Task: estimate the rSCAN result for V2SSe2 [P-3m1] (at 4 GPa).
Answer: net magnetic moment 0.7 μB/atom

Task: estimate the PET-OMAD-S (machine-learned potential) result for Ba3SrMo4O16 [P1].
Answer: volume 16 Å³/atom

Task: estimate the DFT (r2SCAN) result for a sheet of SnBiSbTe4 (remark: doubtful).
Answer: ionization energy 5.2 eV

Q: What does MACE-MPA-0+D3(BJ) (machine-learned potential) give for HfPtS2Se2 [P2/m]?
A: The lowest optical phonon at the zone centre (negative if imaginary) is -47.36 cm⁻¹.